DFT results

As$_{8}$Se$_{3}$ [R-3m] / r2SCAN+rVV10 / interband ε2 (0.5 eV) 22 / interband ε2 (0.75 eV) 17 / interband ε2 (1 eV) 17 / interband ε2 (1.25 eV) 18 / interband ε2 (1.5 eV) 21 / interband ε2 (2 eV) 31
Rh$_{2}$Pt$_{2}$Zn [C2/m] / r²SCAN / unscreened plasma energy of free electrons 3.69 eV / least unscreened plasma energy over polarisations 3.23 eV / plasmonic quality −ε1/ε2 at 633 nm 0.49 / sunlight absorbed by an opaque piece 28 % / daylight through a 10 nm film 12 % / width of hyperbolic range 0.00 eV
BaRh$_{6}$Si$_{4}$ [P-6m2] / r²SCAN / mean interband ε2 from 800 to 2500 nm 31
C$_{18}$H$_{12}$CuKN$_{2}$O$_{2}$ [P-1] / r2SCAN+rVV10 / electrons per atom (filled shells, K 3p) 6.0 / band centre from the valence band top (filled shells, K 3p) -13.60 eV / electrons per atom (filled shells, Cu 3d) 9.6 / band centre from the valence band top (filled shells, Cu 3d) -0.89 eV / electrons per atom (filled shells, C 2p) 2.6 / band centre from the valence band top (filled shells, C 2p) -5.81 eV
LaCu$_{3}$Zn [I4mm] / r²SCAN / states at the Fermi level 0.49 per eV per atom
ZrFe$_{4}$Au [F-43m] / r²SCAN / plasma frequency 3.04 eV / rms Fermi velocity 3.77 ×10⁵ m/s / resistivity times mean free path 24.3 ×10⁻¹⁶ Ω m² / spin polarisation of current 71 %
La$_{2}$Rh$_{5}$InSi$_{2}$ [P4/mbm] / r²SCAN / interband ε2 (3 eV) 12 / interband ε2 (5 eV) 10
Pb$_{4}$Cu(SO$_{4}$)$_{2}$(OH)$_{6}$ [P-1] / r2SCAN shifted to the HSE06 gap / refractive index at 589 nm (at 38° from c) 1.81 / refractive index at 589 nm (at 46° from b) 1.83 / refractive index at 589 nm (at 26° from a) 1.84